First-principles data

Task: estimate the LDA result for Sb_Se in 2Ha-TaSe₂ (doped with 2.78% antimony) (remark: doubtful: the cells may differ in a second way, such as a distortion that only some of them made, so their differences needn't come from the stated change).
Answer: N(E) within ~0.4 eV of E_F 0.633 states/eV per atom

Task: estimate the PBEsol result for a neutral Ti-on-Nb antisite in TiNbMo2 (space group Fm-3m) (32-atom cell).
Answer: N(E) within ~0.4 eV of E_F 1.167 states/eV per atom

Task: estimate the r2SCAN+SOC result for Pb_Sn in La-Ir-Sn compound La₅Ir₂Sn (space group Fmmm) (site fraction 1/4).
Answer: N(E) within ~0.4 eV of E_F 0.883 states/eV per atom

Task: estimate the PBEsol result for Ni_Mn in manganese iron silicide Mn₃Fe₂Si₃ (space group P6₃/mcm) (site fraction 1/12) (remark: doubtful).
Answer: N(E) within ~0.4 eV of E_F 1.028 states/eV per atom, spin polarization ratio near the Fermi energy -13.75 %, net spin magnetization integrated over the cell 22.56 Bohr magnetons and largest atomic spin magnetic moment 1.889 Bohr magnetons

Task: estimate the vdW-DF result for Bi substituting for Ge in Cu2GeSe3 (space group P31m) (1 in 6).
Answer: N(E) within ~0.4 eV of E_F 0.403 states/eV per atom

Q: What does r2SCAN+SOC give for Hg_Ga (site 1 of 3) in Sr-Au-Cu-Ga compound Sr₂Au₃CuGa₄ (space group C222) (site fraction 1/12)?
A: The N(E) within ~0.4 eV of E_F is 0.412 states/eV per atom.

Q: What does LDA give for Sn_Ge in barium zinc germanide Ba₄Zn₃Ge (space group Pmm2) (site fraction 1/4)?
A: The N(E) within ~0.4 eV of E_F is 0.863 states/eV per atom.

Task: estimate the HSE06 result for P_Te in ScTeSe (space group Cmcm) (doped with 8.33% phosphorus).
Answer: N(E) within ~0.4 eV of E_F 0.126 states/eV per atom

Q: What does PBEsol give for Cr5NiS8 (space group P-1) (remark: not the ground state)?
A: The N(E) within ~0.4 eV of E_F is 0.570 states/eV per atom, the spin polarization ratio near the Fermi energy is 24.56 % and the largest atomic spin magnetic moment is 2.443 Bohr magnetons.

Q: What does r2SCAN give for the Sr-Pt-Ag-Al compound Sr₂Pt₃AgAl₄ (space group P4̄m2)?
A: The N(E) within ~0.4 eV of E_F is 0.506 states/eV per atom.

Task: estimate the AM05 result for the gold gallium antimonide Au₄Ga₃Sb₃ (space group P3m1).
Answer: N(E) within ~0.4 eV of E_F 0.361 states/eV per atom

Q: What does HSE12s give for P_As in Ta₄InC₂As (space group P6̄m2) (site fraction 1/4)?
A: The N(E) within ~0.4 eV of E_F is 0.320 states/eV per atom.

Task: estimate the r2SCAN+rVV10 result for the Ti-Al compound Ti₂Al (space group P6₃/mmc).
Answer: N(E) within ~0.4 eV of E_F 0.979 states/eV per atom

Task: estimate the LDA result for Zn_Cu in CuPSe (space group Pnma) (site fraction 1/8).
Answer: N(E) within ~0.4 eV of E_F 0.202 states/eV per atom

Task: estimate the BLYP result for neutral Hᵢ in Ag₂PO₄ (space group I4/mmm) (28-atom simulation cell).
Answer: N(E) within ~0.4 eV of E_F 0.357 states/eV per atom

Task: estimate the rMS-RPBEl result for Ga substituting for Sb in Au2Sb (space group P63/mmc) (1 in 8).
Answer: N(E) within ~0.4 eV of E_F 0.362 states/eV per atom

Q: What does rVV10 give for RbO8 (space group P4/mmm)?
A: The N(E) within ~0.4 eV of E_F is 0.447 states/eV per atom.

Task: estimate the r2SCAN+rVV10 result for Zn_Pt in Pt-Pd-Ni compound PtPd₂Ni₉ (space group P4/mmm) (site fraction 1/4).
Answer: N(E) within ~0.4 eV of E_F 1.079 states/eV per atom, spin polarization ratio near the Fermi energy -72.50 %, net spin magnetization integrated over the cell 31.46 Bohr magnetons and largest atomic spin magnetic moment 0.873 Bohr magnetons

Q: What does PBEsol give for Sb_Bi in Zr-Pd-Bi compound ZrPd₆Bi (space group P4/mmm) (site fraction 1/4)?
A: The N(E) within ~0.4 eV of E_F is 0.417 states/eV per atom.

Task: estimate the r2SCAN result for the zirconium titanium telluride ZrTiTe₄ (space group P2/m).
Answer: N(E) within ~0.4 eV of E_F 0.389 states/eV per atom

Task: estimate the PBEsol result for neutral Hᵢ in Tb-Fe-Al compound TbFe₄Al₈ (space group I4/mmm) (26-atom simulation cell).
Answer: N(E) within ~0.4 eV of E_F 0.983 states/eV per atom, spin polarization ratio near the Fermi energy -59.78 %, net spin magnetization integrated over the cell 22.04 Bohr magnetons and largest atomic spin magnetic moment 5.926 Bohr magnetons

Q: What does rVV10 give for Bi_Se (next to 1 Ta and 2 W) in tantalum niobium tungsten selenide Ta₂NbWSe₈ (space group Pmm2) (site fraction 1/16)?
A: The N(E) within ~0.4 eV of E_F is 0.620 states/eV per atom.

Q: What does SOGGA give for Rh3Sn7 (space group Im-3m)?
A: The N(E) within ~0.4 eV of E_F is 0.401 states/eV per atom.

Task: estimate the LDA result for the iron gallium boride Fe₆Ga₂B (space group P6̄2m).
Answer: N(E) within ~0.4 eV of E_F 0.776 states/eV per atom, spin polarization ratio near the Fermi energy -30.71 % and largest atomic spin magnetic moment 2.234 Bohr magnetons

Task: estimate the HSE06 result for vanadium incorporated on the Ti sublattice in titanium molybdenum germanide TiMoGe₄ (space group C2/m) (site fraction 1/6).
Answer: N(E) within ~0.4 eV of E_F 0.269 states/eV per atom

Task: estimate the PBEsol result for In_Sn in Ti₄C₂GeSn (space group P6̄m2) (site fraction 1/4).
Answer: N(E) within ~0.4 eV of E_F 0.416 states/eV per atom

Q: What does HSE06 give for neutral Zn_Al in Ba-Pd-Zn-Al compound BaPdZnAl (space group R3m) (32-atom simulation cell)?
A: The N(E) within ~0.4 eV of E_F is 0.572 states/eV per atom.

Q: What does r2SCAN give for neutral V_Se in Sr₂Cu₃Se₂O₂ (space group I4/mmm) (36-atom simulation cell) (remark: doubtful: a missing or small moment may come from starting with too little spin, or none)?
A: The N(E) within ~0.4 eV of E_F is 0.295 states/eV per atom.

Task: estimate the GAM result for the vanadium manganese copper silicide V₁₀MnCuSi₄ (space group I4̄2m) (remark: doubtful: the average over energy may be far from the value at the Fermi level itself, and can even change the other way).
Answer: N(E) within ~0.4 eV of E_F 0.784 states/eV per atom

Q: What does mBEEF give for neutral Hᵢ in Zr-Ag compound Zr₅Ag (space group P4/mmm) (24-atom simulation cell)?
A: The N(E) within ~0.4 eV of E_F is 1.015 states/eV per atom.

Task: estimate the r2SCAN+SOC result for Te substituting for Se (site 6 of 7) in Ti2Pt2SSe7 (space group P3m1) (1 in 21).
Answer: N(E) within ~0.4 eV of E_F 0.308 states/eV per atom

Q: What does HSE06 give for the titanium niobium nitride Ti₄NbN₄ (space group I4/m)?
A: The N(E) within ~0.4 eV of E_F is 0.329 states/eV per atom.